Crystal  Symmetry  Case  Method  Remark  Calculated VBM–CBM gap [eV]  observed
CuGePS  R3m  -  HISS  -  1.0  -
low quartz (SiO2)  -  -  r2SCAN meta-GGA  -  6.6  band gap 9.0 eV (quartz, approximate)
AgGa2SbTe2  I-4m2  on the lattice of AgGa2AsTe2  HSE06 hybrid DFT  -  0.7  -
SbSF  Pnma  -  DD-RSH-CAM  -  2.4  -
ZrHfEu2P4  P2/m  -  r2SCAN meta-GGA  not the ground state  0.0  -
ZrHf2Ca3Sb6  Cm  -  DFT (PBEsol)  -  0.0  -
In3Al4P4As3  R3m  on the lattice of In3Ga4P4As3  r2SCAN meta-GGA  -  1.2  -
Al2In3P2As3  R3m  in the unit cell of In3Ga2P2As3  PBEsol0  -  2.1  -
Al2AgPt2Ru  P-4m2  -  HSE06 hybrid DFT  -  0.0  -
Sn4S7Se  R3m  -  sX-LDA  -  1.4  -
Fr2CaH4  I4/mmm  -  AM05+SOC  -  2.5  -
BeCd2SeTe2  P3m1  -  HSE06 hybrid DFT  -  1.4  -
Ru2CoAl3  P4/mmm  -  optB88-vdW  -  0.0  -
CsCl-type PdLu  -  -  BLYP  -  0.0  -
Al4S4TeSe  Cm  -  HSEsol  -  1.6  -
Ta2Cs2TeSSe4  P1  -  DFT-LDA  -  0.0  -